First-principles data

DFT-LDA run on A15 Nb₃Sb, -1.2% (001) biaxial strain (remark: doubtful) finished: D(E) averaged from about 0.2 eV below to about 0.2 eV above E_F = 0.459 states/eV per atom
DFT (PBE) run on RuNi₂Si₆ (P3̄m1) finished: D(E) averaged from about 0.2 eV below to about 0.2 eV above E_F = 0.254 states/eV per atom
DFT (PBEsol) run on In₄N₃P (P3m1) finished: D(E) averaged from about 0.2 eV below to about 0.2 eV above E_F = 0.100 states/eV per atom
r2SCAN meta-GGA run on MnFeSn₄ (I422) finished: D(E) averaged from about 0.2 eV below to about 0.2 eV above E_F = 0.545 states/eV per atom, spin polarization near the Fermi level = -15.67 %, highest spin magnetic moment among all atomic sites = 3.380 Bohr magnetons